formula	case	method	remark	⁷³Ge hyperfine principal value A1 (ordered by increasing magnitude) [MHz]	intermediate-magnitude principal value of the ⁷³Ge hyperfine tensor [MHz]	principal component of A(⁷³Ge) with the largest absolute value [MHz]
zinc blende Si0.5Ge0.5	interstitial vanadium atom, an ordered alloy, charge +1, spin 2, about Td symmetry, nucleus: Ge with 4 Si at 2.40 to 2.46 Å and 1 V at 2.81 Å, 2.81 Å from the atom with the most spin, mean of 6 alike	HSE	the ground state is unsure; a mean over unlike nuclei or directions; the isotropic part lacks core polarization	-0.88	1.67	2.32
diamond-cubic Ge	interstitial vanadium atom, at the measured lattice, charge +2, spin 3/2, about Td symmetry, nucleus: Ge with 4 Ge at 2.44 Å, 5.02 Å from the atom with the most spin, mean of 4 alike	HSE	the isotropic part lacks core polarization	-3.48	-3.48	-4.21